{"formula": "Ni2GaSi", "sg": "P63/mmc", "xc": "SCAN", "density of states within about 0.2 eV of the Fermi level [states/eV per atom]": 0.295}
{"formula": "IrCrTa₂", "sg": "P4/mmm", "case": "(001) biaxial strain, ε_∥ = -3.6%, ε_⊥ = 0", "xc": "LAK", "density of states within about 0.2 eV of the Fermi level [states/eV per atom]": 0.599, "mean Fermi velocity [10⁵ m/s]": 4.004, "energy relative to the unstrained cell [meV/atom]": 72.01, "mean in-plane stress, positive in tension [GPa]": -21.36}
{"formula": "PtTe", "sg": "R3̄m", "case": "biaxial ε_∥ = -1.6%, (0001) plane", "xc": "HSE06+D3(BJ)", "density of states within about 0.2 eV of the Fermi level [states/eV per atom]": 0.372, "mean Fermi velocity [10⁵ m/s]": 10.14, "energy relative to the unstrained cell [meV/atom]": 5.631, "mean in-plane stress, positive in tension [GPa]": -2.641}
{"formula": "Mn4RhAu3", "sg": "I4/mmm", "xc": "PBEsol+SOC", "remark": "not the ground state", "density of states within about 0.2 eV of the Fermi level [states/eV per atom]": 0.704, "largest spin moment on one atom [μB]": 3.729, "largest orbital moment on one atom, in size [μB]": 0.043}
{"formula": "Sc₂Si₃Ge", "sg": "R3̄m", "case": "fixed Sc₂Al₃Ge cell", "xc": "DFT-r2SCAN", "remark": "doubtful", "density of states within about 0.2 eV of the Fermi level [states/eV per atom]": 0.870}
{"formula": "Ti3Cu4Si2", "sg": "P-62m", "xc": "DFT-HSE06", "density of states within about 0.2 eV of the Fermi level [states/eV per atom]": 0.333}
{"formula": "Ge4SnC3", "sg": "P3m1", "xc": "DFT-PBEsol", "density of states within about 0.2 eV of the Fermi level [states/eV per atom]": 0.239}
{"formula": "Al₂InNAs₂", "sg": "Cm", "xc": "DFT-HSE06", "density of states within about 0.2 eV of the Fermi level [states/eV per atom]": 0.022, "shear modulus (Hill average) [GPa]": 48.51, "Young's modulus (Hill average) [GPa]": 123.6, "Poisson's ratio (Hill average)": 0.274, "Vickers hardness (empirical estimate) [GPa]": 7.325, "longitudinal speed of sound in a polycrystal [km/s]": 5.713}